[r2SCAN ΔSCF on r2SCAN+rVV10 geometries] Si(100)(2×1) with 0.5 ML NH2 and 0.5 ML H paired on each dimer, with NH2 confined to one side of the row, S atom (in F4S, which has no bond to the surface; bonded to 4 F) of reacted SF6 (split into F4S (with no bond to the surface) and 2 × F (on Si)), areal coverage of 0.85 per square nanometer (remark: not checked against measurements; other products may be lower; less sure, as electrons probably drifted into a level that the hole pulls down; a charge-transfer final state, so the main line may lie higher): S 2p3/2 BE shift from S with 6 bonded F neighbors in SF6 vapor = -5.77 eV, electronic relaxation part of the sulfur 2p3/2 XPS shift, referenced to S attached to 6 F in SF6 vapour = -1.81 eV
[DFT-r2SCAN] a-In-Ga-O (cation ratio In:Ga = 1:2), O atom (bonded to 1 In and 2 Ga; 3.42 Å from the defect) at interstitial H (charge -1; as H on metal; nearest metals In at 1.8 Å, Ga at 2.3 Å, Ga at 2.5 Å, In at 3.0 Å and In at 3.1 Å) (remark: not checked against measurements; a learned potential made the glass; usually not the lowest form at this charge; without the cell's charged background, about 0.2 eV higher per unit of positive charge; with the core hole its sign may differ): initial-state oxygen 1s core-electron binding energy minus its mean value in the film without defects = 0.42 eV, initial-state oxygen 1s core-electron binding energy minus that of the same atom without the defect = -0.22 eV
[r2SCAN+rVV10//rev-vdW-DF2] Rh(CH2CHCH2)(CO) on the Al/Rh-terminated (110) surface of RhAl at an initial Al(CH3) coverage of 4.0 nm⁻², 1.01 nm² surface supercell (remark: the same calculation in rev-vdW-DF2 missed its lab check on clean surfaces): formation energy ΔE_f with respect to solid rhodium and gaseous CH4, H2O and H2 = 3.85 eV, change in E_ads with respect to the pristine surface (positive = less strongly bound) = 0.03 eV
[r2SCAN+rVV10 on r2SCAN geometries] initially bare Mo(110), then modified (added S: 7.2 per nm²), recoil ejection of MoS from the surface, kick along the outward normal to the group MoS as a whole with ligands that it shared with its neighbours, which has 10 Mo-Mo, 1 Mo-S and 3 S-Mo bonds to the surface and whose Mo lies 1.72 Å below the highest atom, 0.84 nm² cell at 0 K (remark: the same calculation in r2SCAN missed its lab check on differences between elements' cohesive energies): energy required to fully detach neutral MoS without re-optimisation of either fragment = 10.83 eV
[ωB97M-V//ωB97X-D3(BJ)] Ga(C2H5)3 + SiH3N(CH3)2 → Ga(N(CH3)2)(C2H5)2 + SiH3CH2CH3 (ligand exchange, gas phase) (remark: not checked against measurements): 298 K activation enthalpy for the singlet channel measured from the separated-reactant asymptote = 48.0 kJ mol⁻¹
[r2SCAN+rVV10] isolated Ni adatom on Ti(0001) under 1.5% biaxial tensile strain (remark: this method missed its lab check on metal adatoms; the adatom is metastable, as it's lower once it enters or rearranges the surface): adsorption energy relative to the free atom (negative = bound) = -4.462 eV
[r2SCAN+rVV10] hydroxylated wurtzite ZnO(0001) with a bridging OH density of 5.6 × 10¹⁴ cm⁻², N atom (in C7H19N2Sn; bonded to 2 C and Sn, and to Zn of the surface; one of 2 alike) of the adsorbed product of the step O-H* + Sn(iPr)(NMe2)3 → O-Sn(iPr)(NMe2)2* + HNMe2, areal coverage of 0.92 per square nanometer (remark: the slab has an unscreened polarization field; the product may have lower forms): r(N-C) = 1.46 Å, r(N-Sn) = 2.17 Å, adsorbate–surface N–Zn bond length = 2.19 Å, vertical position with respect to the top non-H surface atom prior to adsorption = 1.0 Å
[DD-RSH-CAM] InAlP2 (space group P-4m2), Ir on Al's site (remark: spin-orbit coupling matters here, and is left out; less sure for a partly filled d or f shell; a charge may not be stable): (-1/-2) thermodynamic transition level above the valence band edge = 2.11 eV, (-1/-2) thermodynamic transition level below the conduction band edge = 0.27 eV
[r2SCAN+rVV10] In2O3 glass, reaction In-O + H2S → In-SH + H-O of one molecule with one In-O bond, one bond selected for low E_TS, r = 2.12 Å, CN(attacked In) = 6 O, CN(leaving O) = 3 In, θ(In–O–In) = 93° and 102° relative to the bond (remark: this method missed its lab check on reaction energies; a learned potential made the glass; other bonds change too; the search is unsure in glasses with a metal; the molecule falls apart with no barrier): Δ_rG at 25 °C and gas partial pressures of 1 bar each = 1.61 eV, Δ_rG at 400 °C and gas partial pressures of 1 bar each = 2.29 eV, Δ_rG at 900 °C and gas partial pressures of 1 bar each = 3.17 eV
[DFT-r2SCAN] a-Ga-Zn-O (cation ratio Ga:Zn = 1:5), O atom (of a hydroxyl; neighbours Zn at 2.01 Å (which has 4 O), Zn at 2.06 Å (4 O), Zn at 2.10 Å (4 O); H at 0.968 Å; 0.97 Å from the defect) at interstitial H (charge +1; as a hydroxyl; nearest metals Zn at 2.6 Å, Zn at 2.6 Å, Zn at 2.7 Å, Zn at 3.1 Å and Ga at 3.4 Å) (remark: such values missed their lab check; a learned potential made the glass; includes a lasting rearrangement of the glass): ¹⁷O quadrupolar coupling constant C_Q = -6.38 MHz, quadrupolar asymmetry parameter η_Q = 0.24
[r2SCAN+rVV10] In0.5Ga0.5As (110) surface, bare before adsorption, with 16.5 × 10¹⁴ Cl atoms/cm² adsorbed, surface unit cell of 1.46 nm² (remark: a rebuilt layer, which a real surface needn't reach; from a provisional projection; the alloy is an ordered stand-in): arithmetic mean of the Cl-Ga ICOHP over added Cl atoms bonded to 1 Ga = -6.73 eV, average Cl–Ga ICOBI of added Cl atoms coordinated to 1 Ga = 0.89
[r2SCAN+rVV10] one adsorbed Cr atom on an Pt(111) substrate (remark: this method missed its lab check on metal adatoms; the program warned about an electronic state): adsorption energy relative to the free atom (negative = bound) = -3.664 eV
[DFT-r2SCAN] TiSi2 (space group Fddd), free-standing 1.57 nm diameter [100] nanowire, with a the shortest axis and c the longest, 66 atoms per repeat, as Ti22Si44, 300 K, current along the wire (remark: not checked against measurements; partly reconstructed from the ideal cut): ballistic conductance at -0.2 eV relative to the Fermi level = 11.9 G₀, ballistic conductance at -0.1 eV relative to the Fermi level = 11.1 G₀, ballistic conductance at +0.1 eV relative to the Fermi level = 9.71 G₀, ballistic conductance at +0.2 eV relative to the Fermi level = 7.78 G₀
[vdW-DF2] HNMe2 adsorbed on bare Ru(10-10), coverage 1.09 per nm², intact (remark: the same calculation in r2SCAN+rVV10 missed its lab check): adsorption energy, negative when adsorption is favourable = -1.22 eV
[r2SCAN+rVV10] bare Ge(100), with buckled dimers (p(2×2)), reaction Sn(NMe2)4 → Sn(NMe2)3* + NMe2* (dissociative adsorption), surface cell area 1.28 nm² (remark: not checked against measurements): overall reaction energy, from the separated reactants to the product = -3.81 eV, reaction energy for the lowest-energy site found, from separated reactants to product = -4.21 eV
[PBE0-D3(BJ)/SMD//B3LYP-D4] In-O bond breaking by H3PO4(aq) in In2O3 modeled as an In(OH)2(H2O)-OIn(OH)2(H2O) cluster, 3 additional explicit H₂O, etchant at 1 mol L⁻¹, path starting with binding of the new group at the metal center (remark: this method missed its lab check; the change with temperature is unreliable; the metal has fewer neighbors than in many solids, so may react far more easily than its film; the metal may hold too few waters; ωB97M-V's barriers on metals are below measured ones; forms with a further bridge, which can be much lower, were left out): lg(k/s⁻¹) per bond from Eyring theory at 80 °C and c(etchant) = 1 mol/L = 5.9, lg(k/s⁻¹) per bond from Eyring theory at 160 °C and c(etchant) = 1 mol/L = 7.2
[DD-PBE0 on HSE06 geometries] ZB gallium(III) arsenide, Fe interstitial (Fe_{i}), charge +2, spin 2, about C3v symmetry, nucleus: Ga with 4 As at 2.43 to 2.55 Å, 5.02 Å from the atom with the most spin, mean of 3 alike: atomic spin population (Voronoi partitioning) = 0.022 electrons
[DFT-r2SCAN] ZB indium(III) phosphide, P-Mg pair (P_{In}–Mg_{In}), charge -1, C1 symmetry, local vibrational mode: the 14th highest of 14 found about its light atoms, in a phonon gap (remark: its lab check passed, but had no case like this; further local modes may be missing): harmonic vibrational wavenumber = 200 cm-1, ω_harm (²⁶Mg substituted for ²⁴Mg at the defect Mg) = 198 cm-1
[DFT-HSE06] cubic diamond (carbon), Be-B pair (Be_{C}–B_{C}), charge 0, spin 1/2, about Cs symmetry, nucleus: C with 4 C at 1.50 to 1.55 Å, 1.5 Å from the atom with the most spin, mean of 2 alike (remark: probably depends on the cell's size): isotropic ¹³C hyperfine coupling constant = -7.44 MHz, ¹³C anisotropic hyperfine parameter b (A∥ = a + 2b) = 2.89 MHz, atomic spin population (Voronoi partitioning) = 0.012 electrons, s contribution to the site's PAW-sphere spin magnetisation = -0.001 electrons, integrated p spin density inside the atomic PAW sphere = 0.007 electrons
[DFT-HSE06] c-boron nitride, N vacancy (V_{N}), spin-polarized, total moment 0 μB at charge state +3 and 1 μB at charge state +2 (remark: such barriers missed their lab check, and real ones can be far lower): classical hole capture barrier at charge +2 from the configuration coordinate diagram = 0.05 eV, Marcus-theory energy barrier to hole capture, initial charge +2 = 0.05 eV
[DFT-r2SCAN] a-Ga-Zn-O (cation ratio Ga:Zn = 2:1), O atom (bonded to 3 Ga; 2.62 Å from the defect) at an O vacancy holding one H (charge -1; as H on metal; the missing O was bonded to 2 Ga and 1 Zn; nearest metals Ga at 1.6 Å, Zn at 1.8 Å, Ga at 3.1 Å, Zn at 3.4 Å and Ga at 3.5 Å) (remark: such values missed their lab check; a learned potential made the glass; metals trap two of the electrons): ¹⁷O quadrupolar coupling constant C_Q = 4.57 MHz, quadrupolar asymmetry parameter η_Q = 0.63
[optB86b-vdW] untwisted (0°) bilayer of CdCl2 atop SnSe2 with the stacking sequence AbC AbC, atomic planes listed from the bottom, A/B/C for anions, layers strained to share one in-plane unit cell (remark: not checked against measurements; sensitive to the choice of valence shells): interlayer distance between facing atomic planes = 3.067 Å
[HSE06 on r2SCAN geometries] amorphous In-Ga-Zn-O (In:Ga:Zn = 1:3:2), In atom (with a share of the trapped electrons; neighbours O at 2.09, 2.18, 2.38 and 2.40 Å; nearest metal Zn at 2.88 Å; 1.54 Å from the defect) at an O vacancy (charge 0; the missing O was bonded to 1 In, 1 Ga and 2 Zn; nearest metals In at 1.5 Å, Zn at 1.8 Å, Ga at 2.0 Å, Zn at 2.5 Å and Ga at 3.6 Å) (remark: such values missed their lab check, which had only other elements; a learned potential made the glass): C_Q (e²qQ/h) of ¹¹⁵In = 316 MHz, quadrupolar asymmetry parameter η_Q = 0.80
[DFT-r2SCAN] one extra Sr atom in porous carbon-doped silicon oxide (SiCOH) with two methyl groups for each three Si, mean of per-cell minimum-energy sites (remark: not checked against measurements; the glass is a bond-switching model): (+2/0) thermodynamic transition level above the valence band edge = 3.72 eV